Formula; Symmetry; Theory; States at the Fermi level [per eV per atom]
CrVW₄; P4/mmm, tetragonal; r2SCAN; 0.41
AlY₃; Pm3̄m, cubic; r2SCAN; 0.79
Cu14ZnSi; Amm2; r2SCAN; 0.31
Al₂Au₃InPd₃; P6̄2m, hexagonal; r2SCAN; 0.21
CaPt₆Sc₅; Cmmm, orthorhombic; r2SCAN; 0.50
Ni₃PtRu; P1̄, triclinic; r2SCAN; 1.22
ScPd6Al5; Cmmm; r2SCAN; 0.34
PtRh₂; Pnma, orthorhombic; r2SCAN; 1.51
La₂P₄YZr; P2/m, monoclinic; r2SCAN; 0.23
La₃Mg₄Sn₄; Immm, orthorhombic; r2SCAN; 0.40
AgCTi₃; Cmcm, orthorhombic; r2SCAN; 0.78
H₂Pa₂SSe; P3̄m1, trigonal; r2SCAN; 0.63